Calculated properties

crystal & case & functional & remark & integrated IR absorption intensity per cell, polarised along the surface normal [km/mol] \\
\hline
clean Si(111)-2×2 with adatoms & band of the antisymmetric Ge-H stretch of GeH3 bonded to Si (2 modes per cell) at the reacting site after the step GeH4(g) → GeH3* + H* (at an adatom and the nearest rest atom (bare Si and bare Si)), in-plane cell area of 1.5 nm² & PBEsol & not checked against measurements; the product may have lower forms & 1.1 \\
α-cristobalite SiO2(101) with 4.9 single silanols per nm² & band of the bend of OH bonded to Hf and Zr (mixed with the Hf-O stretch of OH bonded to Hf and Zr; the lower in wavenumber of 2 such; one mode per cell) at the reacting site after the step Hf-O-H* + ZrCl4 → Hf-O-ZrCl3* + HCl (earlier: HfCl4 binds at O-H and loses Cl as HCl, then H2O replaces the grafted group's Cl with OH, releasing HCl (three times)), 1.6 nm² cell & rev-vdW-DF2 & not checked against measurements; the product may have lower forms & 89 \\
β-Si3N4(0001) with 6.0 OH and 6.0 NH per nm² & band of the bend of NH bonded to two Si (mixed with the torsion of OH bonded to Si; bend of OH bonded to Si; the lower in wavenumber of 2 such; 9 modes per cell), 1.5 nm² cell & r²SCAN+rVV10 & not checked against measurements & 15 \\